DFT results

adsorbate-free W(110), surface W atom (bonded to 10 W, and to C and Ni of the adsorbate; level with the adsorbate-free surface's top heavy atom; one of 2 alike) beside the adsorbed product of the step Ni(CO)4 → Ni(CO)3* + CO*, adsorbate coverage of 0.88 per nm² | r²SCAN+rVV10 (remark: the product may have lower forms) | lower end of the W–W bond-length range: 2.70 Å | max. W-W bond distance: 3.19 Å | W–C bond length to the adsorbate: 2.09 Å | W–Ni bond length to the adsorbate: 2.61 Å